Calculated properties

Within a mean-field microkinetic model on RPBE//rev-vdW-DF2 (worse than guessing on published processes), the three-pulse Ni(iPr-dad)2 then O2 then CH3OH thermal ALD route to Ni on Ni(111) (doses: 10 Pa for 2 s then 100 Pa for 10 s then 100 Pa for 10 s, with 5 s purges, iPr-dad: 1,4-diisopropyl-1,4-diazabutadiene) (remark: this model missed its lab check; the model has no sink for the precursor's carbon, so any that stays limits growth; saturation is unsure, as dense layers rebuild the surface; no growth of Ni; that may be false, as this functional puts deposition too far uphill) is found to have a net Ni growth per cycle (300 °C) of 0.00 atoms/nm² and a net Ni growth per cycle (400 °C) of 0.00 atoms/nm².
thermal ALD of Ni2Si on Ni-terminated δ-Ni2Si(100) (axes b < a < c) from Ni(EtCp)2, then Si2H6 (doses: 10 Pa for 2 s then 100 Pa for 10 s, with 5 s purges) was studied in a mean-field microkinetic model on optB88-vdW//rev-vdW-DF2 (worse than guessing on published processes) (remark: this model missed its lab check; growth from the precursor alone may be false; the model has no sink for the precursor's carbon, so any that stays limits growth; saturation is unsure, as dense layers rebuild the surface; unlimited, CVD-like growth from an endless supply of gas, off the film's composition, with solid C favoured; the amount may depend on the film's assumed reach; not yet steady), where its net Ni growth per cycle (400 °C) equals 38 atoms/nm² and its net Si growth per cycle (400 °C) equals 77 atoms/nm².